DFT results

1. SiH2Cl* → SiH2* + Cl* on Mo(321): RPBE//rev-vdW-DF2 (remark: further bonds break past the saddle) activation barrier relative to the adsorbed reactant 0.29 eV
2. CH3CHNCH3* → CH3CNCH3* + H* on Ru(10-11): RPBE//rev-vdW-DF2 activation barrier relative to the adsorbed reactant 0.02 eV, ETS relative to the gas-phase reactant -0.79 eV